First-principles data

cubic aluminium nitride [No. 216], aluminum diffusing interstitially, ion charge: 3, path: the easiest; HSE06 on a learned potential's paths; E_mig: 2.58 eV